DFT results

- hydroxylated monoclinic ZrO2(-111), with 4.5 bridging OH per nm², after replacing 0.8 OH per nm² by Cl, 1.33 nm² cell: r2SCAN+rVV10 (remark: from a provisional projection) ⟨ICOHP⟩ of Cl–Zr bonds, added Cl bound to 1 Zr -3.18 eV, mean chlorine–zirconium bond order (ICOBI) for added chlorine bound to 1 Zr 0.51